First-principles data

Formula  System  Theory  Remark  Result
low-cristobalite SiO₂(101) with 4.9 single silanol groups per square nanometre  reaction O-GaEt2* + NH3 → O-GaEt(NH2)* + C2H6 (co-reactant's ligand exchange; following O-H* + GaEt3 → O-GaEt2* + C2H6; the grafted Ga is bonded to one O and one OH of the surface), A = 1.63 nm² per surface cell  RPBE//r²SCAN+rVV10  r2SCAN+rVV10 missed its lab check on barriers  activation barrier (from the adsorbed state) 1.34 eV; transition-state energy (relative to the separated reactants) 0.61 eV; reverse barrier (from the adsorbed products) 1.14 eV
otherwise H-covered Si(110)  reaction BCl3(g) → BCl2* + Cl* (dissociative adsorption) at two bonded surface atoms (bare Si and bare Si), 1.25 nm² cell  HSE06-D3(BJ)//r²SCAN+rVV10 with a CCSD(T) cluster correction  r2SCAN+rVV10 missed its lab check on barriers; a barrierless path may exist  activation barrier (from the adsorbed state) 0.10 eV; transition-state energy (relative to the separated reactants) -0.31 eV; reverse barrier 2.09 eV; overall barrier (largest rise from any state to a later one) 0.10 eV
Si₀.₅Ge₀.₅(100)-(2×1), with one H on each dimer atom  etch step (*Ge)(*GeH)(*Si)SiH + H2O(g) → (*Ge)(*GeH)(*Si)Si(OH) + H2(g) (H2O replacing H), initial bond lengths at one Si site: Si–H 1.49 Å, Si–Si 2.36 Å, Si–Ge 2.40 and 2.45 Å, cell area 1.22 nm²  ωB97M-V//r²SCAN+rVV10 with a CCSD(T) cluster correction  r2SCAN+rVV10 missed its lab check on barriers; one random arrangement of the alloy  activation barrier (from the adsorbed state) 1.88 eV; transition-state energy (relative to the separated reactants) 1.63 eV; reverse barrier (from the adsorbed products) 2.26 eV; overall barrier (largest rise from any state to a later one, desorption included) 1.88 eV